Calculated properties

Ag2 La1 Lu1 S4 (P$\bar{1}$, #2) by r2SCAN → energy of formation -1.55 eV per atom
Co2 O5 Rb2 (Cmce, #64) by r2SCAN+U → density 3.42 g/cm³
Br5 H1 Tl2 V2 (C2/m, #12) by r2SCAN+U+rVV10 → energy of formation -0.90 eV per atom
GdMgAg2 (Fm-3m) by r2SCAN+rVV10 → energy of formation -0.24 eV per atom